Q: What does DFT (r2SCAN) give for Al2NbHf (P4/mmm, no. 123)?
A: The R at λ = 450 nm is 46 %, the R at λ = 550 nm is 46 %, the R at λ = 633 nm is 56 % and the R at λ = 650 nm is 58 %.

Q: What does DFT (r2SCAN) give for SnPd6Ba2Ge (C2/m, no. 12)?
A: The R at λ = 450 nm is 54 %, the R at λ = 550 nm is 50 %, the R at λ = 633 nm is 49 % and the R at λ = 650 nm is 49 %.

Task: estimate the DFT (r2SCAN) result for UB2 (P6/mmm).
Answer: R at λ = 450 nm 57 %, R at λ = 550 nm 63 %, R at λ = 633 nm 64 % and R at λ = 650 nm 63 %

Q: What does DFT (r2SCAN) give for Pt6UY (P4/mmm, no. 123)?
A: The R at λ = 450 nm is 62 %, the R at λ = 550 nm is 57 %, the R at λ = 633 nm is 52 % and the R at λ = 650 nm is 51 %.

Q: What does DFT (r2SCAN) give for Sc4CaS6 (Cmcm, no. 63)?
A: The R at λ = 450 nm is 23 %, the R at λ = 550 nm is 14 %, the R at λ = 633 nm is 9 % and the R at λ = 650 nm is 8 %.

Q: What does DFT (r2SCAN) give for ZrHf2Ca3As6 (C2/m, no. 12)?
A: The R at λ = 450 nm is 28 %, the R at λ = 550 nm is 44 %, the R at λ = 633 nm is 47 % and the R at λ = 650 nm is 46 %.

Task: estimate the DFT (r2SCAN) result for CuAu3ZnGa (P21/m).
Answer: R at λ = 450 nm 66 %, R at λ = 550 nm 72 %, R at λ = 633 nm 74 % and R at λ = 650 nm 75 %

Q: What does DFT (r2SCAN) give for Zn3Pd2Ba2 (C2/m, no. 12)?
A: The R at λ = 450 nm is 45 %, the R at λ = 550 nm is 54 %, the R at λ = 633 nm is 59 % and the R at λ = 650 nm is 60 %.

Q: What does DFT (r2SCAN) give for Sn4AuPd3Ba2 (P-4m2, no. 115)?
A: The R at λ = 450 nm is 39 %, the R at λ = 550 nm is 62 %, the R at λ = 633 nm is 66 % and the R at λ = 650 nm is 66 %.

Task: estimate the DFT (r2SCAN) result for Pd3IrMg4 (P4/mmm, no. 123).
Answer: R at λ = 450 nm 55 %, R at λ = 550 nm 59 %, R at λ = 633 nm 68 % and R at λ = 650 nm 69 %

Task: estimate the DFT (r2SCAN) result for GaRh2CaP (I4mm, no. 107).
Answer: R at λ = 450 nm 42 %, R at λ = 550 nm 46 %, R at λ = 633 nm 52 % and R at λ = 650 nm 52 %

Task: estimate the DFT (r2SCAN) result for Zn3Pd4Zr2 (C2/m, no. 12).
Answer: R at λ = 450 nm 48 %, R at λ = 550 nm 51 %, R at λ = 633 nm 53 % and R at λ = 650 nm 54 %

Q: What does DFT (r2SCAN) give for Pd2NbTi (P4/mmm, no. 123)?
A: The R at λ = 450 nm is 50 %, the R at λ = 550 nm is 57 %, the R at λ = 633 nm is 65 % and the R at λ = 650 nm is 66 %.

Task: estimate the DFT (r2SCAN) result for SnPd4Mg5 (P4/mmm, no. 123).
Answer: R at λ = 450 nm 66 %, R at λ = 550 nm 73 %, R at λ = 633 nm 78 % and R at λ = 650 nm 78 %

Q: What does DFT (r2SCAN) give for Ga3Fe2Ti3 (P-62m, no. 189)?
A: The R at λ = 450 nm is 52 %, the R at λ = 550 nm is 53 %, the R at λ = 633 nm is 57 % and the R at λ = 650 nm is 58 %.

Task: estimate the r²SCAN+rVV10 result for Sr2InN (Cmcm).
Answer: R at λ = 450 nm 44 %, R at λ = 550 nm 36 %, R at λ = 633 nm 42 % and R at λ = 650 nm 43 %

Q: What does DFT (r2SCAN) give for BaPd3O4 (Pm-3n)?
A: The R at λ = 450 nm is 37 %, the R at λ = 550 nm is 33 %, the R at λ = 633 nm is 32 % and the R at λ = 650 nm is 34 %.

Task: estimate the DFT (r2SCAN) result for Ga2Rh5Ca2Si (P4/mbm, no. 127).
Answer: R at λ = 450 nm 43 %, R at λ = 550 nm 51 %, R at λ = 633 nm 50 % and R at λ = 650 nm 50 %

Task: estimate the DFT (r2SCAN) result for Ti4C2ON (P2/m, no. 10).
Answer: R at λ = 450 nm 30 %, R at λ = 550 nm 31 %, R at λ = 633 nm 46 % and R at λ = 650 nm 50 %

Task: estimate the DFT (r2SCAN) result for In2Sr5 (Ibam, no. 72).
Answer: R at λ = 450 nm 54 %, R at λ = 550 nm 57 %, R at λ = 633 nm 58 % and R at λ = 650 nm 58 %

Q: What does DFT (r2SCAN) give for Ga5AgTi4 (P4/mmm, no. 123)?
A: The R at λ = 450 nm is 48 %, the R at λ = 550 nm is 48 %, the R at λ = 633 nm is 52 % and the R at λ = 650 nm is 53 %.

Q: What does r²SCAN+rVV10 give for CaAgBi (Pnma)?
A: The R at λ = 450 nm is 54 %, the R at λ = 550 nm is 51 %, the R at λ = 633 nm is 46 % and the R at λ = 650 nm is 45 %.

Task: estimate the DFT (r2SCAN) result for InGa5Sn (P4/mmm).
Answer: R at λ = 450 nm 88 %, R at λ = 550 nm 89 %, R at λ = 633 nm 88 % and R at λ = 650 nm 87 %

Task: estimate the DFT (r2SCAN) result for D024 Pd3Th.
Answer: R at λ = 450 nm 49 %, R at λ = 550 nm 48 %, R at λ = 633 nm 46 % and R at λ = 650 nm 46 %